DFT results

DyZnPO in R-3m, No. 166 by DFT-r2SCAN -> density 6.98 g/cm³, energy above competing phases -46 meV/atom
LaCr4Al8 in I4/mmm, No. 139 by DFT-r2SCAN -> density 4.27 g/cm³, energy above competing phases 9 meV/atom, cohesive energy 3.88 eV/atom, states at Fermi level 0.27 per eV per atom
ilmenite-type ZnGeO3 by DFT-r2SCAN -> density 6.24 g/cm³, energy above competing phases 16 meV/atom, cohesive energy 4.50 eV/atom
beta-B2O3 in Cmc21, No. 36 by DFT-r2SCAN -> density 3.10 g/cm³, energy above competing phases 11 meV/atom, cohesive energy 6.71 eV/atom; vs experiment: density 3.11 g/cm³ (B2O3-II); B2O3 (phase not stated): cohesive energy 6.467 eV per atom (heats of formation)
NaBa7W8O32 in I-4, No. 82 by B3LYP -> density 5.93 g/cm³, energy above competing phases 53 meV/atom
SmCd2Pb in P4/mmm, No. 123 by r2SCAN+rVV10 -> density 9.69 g/cm³, energy above competing phases -12 meV/atom, states at Fermi level 0.33 per eV per atom
Sr4Sn11TaO16 in P1 by DFT-r2SCAN -> density 5.93 g/cm³, cohesive energy 4.84 eV/atom
TbTiSi in P4/nmm, No. 129 by DFT-r2SCAN -> density 6.26 g/cm³, energy above competing phases -33 meV/atom, states at Fermi level 0.41 per eV per atom